At the r²SCAN level, Sc2Au4Zn3 [C2/m] shows an electrons per atom (filled shells, Sc 3d) of 2.0, a band centre from the Fermi level (filled shells, Sc 3d) of -2.52 eV, an electrons per atom (filled shells, Au 5d) of 9.7, a band centre from the Fermi level (filled shells, Au 5d) of -5.11 eV, an electrons per atom (filled shells, Zn 3d) of 10 and a band centre from the Fermi level (filled shells, Zn 3d) of -7.62 eV.